First-principles data

Co<sub>4</sub>PtNi<sub>3</sub> [C2/m] by PBEsol → energy of formation 0.0 eV/atom
K2NiPbO4 [P2/m], spins alternating (001) planes by GAM → net moment 0.0 μB/atom
HfTi3Si4 [Pmmm] by PBEsol → energy of formation -0.6 eV/atom
Pb<sub>7</sub>In<sub>3</sub>O<sub>2</sub> [Cmmm] by MACE-MPA-0 (machine-learned potential) → energy of formation -0.3 eV/atom